First-principles data

1. TeS2 (tellurium disulfide) (C2, No. 5), carriers: electrons: full matrix elements in PBEsol, on HSE06's bands mobility of electrons from a full-matrix-element calculation 19 cm²/(V s)